Calculated properties

- rhombohedral RbLiBi₂O₆ (R3): HSE06@PBE calculated smallest direct gap 0.583 eV